Simulation summary

* 4-layer stack of BN in Ab Ca Ac Cb stacking, sites labeled bottom to top, uppercase for anions and lowercase for cations: r2SCAN+rVV10 interplanar spacing across the van der Waals gap between layers 1 and 2 from the bottom 3.275 Å, interplanar spacing across the van der Waals gap between layers 2 and 3 from the bottom 3.273 Å, interplanar spacing across the van der Waals gap between layers 3 and 4 from the bottom 3.275 Å